Computed values

SOGGA gives hexagonal WC in P-6m2 (-3% uniaxial strain along [11-20]) a calculated energy band gap of 0.00 eV. Experiment gives unstrained WC (P-6m2) a band gap of 0 eV (a metal, no gap).
PET-OMat-S (machine-learned potential) predicts that Al4CoO8Zn in No. 216 has a speed of sound (longitudinal, polycrystalline) of 8.512 km/s, a polycrystalline transverse sound velocity of 4.678 km/s and a ΘD (elastic) of 726.3 K.
PET-OMat-S (machine-learned potential) gives Au2Mn in No. 139 a GH of 25.62 GPa, a modulus of elasticity (Hill average) of 71.75 GPa, an elastic constant C11 of 123.8 GPa, an elastic constant C12 of 120.7 GPa, an elastic constant C13 of 107.2 GPa and an elastic constant C33 of 169.7 GPa.
DFT (r2SCAN) predicts that CdCu3Ti8 in No. 12 (+2.4% [001] uniaxial strain) has an a of 8.288 angstrom, a lattice parameter b of 8.253 angstrom, a c of 6.021 angstrom, a calculated density of 5.901 g/cm3, an average nearest-neighbor distance of 2.751 angstrom and a minimum first-shell distance around Ti of 2.729 angstrom.
TM predicts that Br2CrF in No. 71 has a magnetic moment of 0.75 μ_B/atom.
DFT (r2SCAN) gives AgAu2CuSn2 in No. 71 (-2% [100] uniaxial strain) an a of 3.953 angstrom, a lattice parameter b of 4.249 angstrom, a c of 13.69 angstrom, a calculated density of 11.60 g/cm3, an average nearest-neighbor distance of 2.744 angstrom and a minimum first-shell distance around Cu of 2.713 angstrom.
r2SCAN+rVV10 gives Fe4Ni5 in I4/mmm a magnetic moment of 1.71 μ_B/atom.
HSE06@PBE predicts that Ga3AlSb4 in Cm has a calculated minimum direct energy gap of 0.647 eV.